Computed values

crystal & case & method & remark & result \\
\hline
F-43m SiGe containing 8.7×10²⁰ cm⁻³ of N_Si defects (3.7% of Si sites) & ordered alloy, neutral dopants in a periodic supercell, undoped r2SCAN lattice parameters, without SOC & r²SCAN & not checked against measurements & VBM energy of the doped crystal relative to the pristine VBM, after alignment at the host cores -0.050 eV; spectral weight retained by the valence band edge 93 %; N-projected weight of the valence-band edge 1.8 %; CBM shift upon doping, with host-core alignment -0.016 eV; CBM spectral weight 93 %; N character of the CBM 3.4 % \\
F-43m GaAs containing 8.1×10²⁰ cm⁻³ of Zn_Ga defects (3.7% of Ga sites) & neutral dopants in a periodic supercell, undoped r2SCAN lattice parameters, without SOC & LAK on r2SCAN geometries & not checked against measurements & VBM energy of the doped crystal relative to the pristine VBM, after alignment at the host cores 0.103 eV; spectral weight retained by the valence band edge 96 %; Zn-projected weight of the valence-band edge 2.8 %; CBM shift upon doping, with host-core alignment 0.057 eV; CBM spectral weight 96 %; Zn character of the CBM 0.3 % \\
Si3Ge (P-4m2) with In on 2.08% of the Si sites (7.5×10²⁰ cm⁻³) & ordered alloy, periodic array of neutral dopants, site beside 2 Si and 2 Ge, at the undoped r2SCAN lattice, site symmetry mm2, no spin-orbit coupling & r²SCAN & not checked against measurements; another form is close in energy, and other methods may prefer it & VBM energy of the doped crystal relative to the pristine VBM, after alignment at the host cores 0.151 eV; spectral weight retained by the valence band edge 90 %; In-projected weight of the valence-band edge 5.3 %; CBM shift upon doping, with host-core alignment 0.044 eV; CBM spectral weight 97 %; In character of the CBM 1.2 % \\
β-Ga2O3 (C2/m) with Tl on 4.17% of the Ga sites (1.6×10²¹ cm⁻³) & periodic array of neutral dopants, site beside 6 O, at the undoped r2SCAN lattice, site symmetry m, no spin-orbit coupling & r²SCAN & not checked against measurements & VBM energy of the doped crystal relative to the pristine VBM, after alignment at the host cores 0.014 eV; spectral weight retained by the valence band edge 81 %; Tl-projected weight of the valence-band edge 2.3 %; CBM shift upon doping, with host-core alignment -0.143 eV; CBM spectral weight 96 %; Tl character of the CBM 9.4 % \\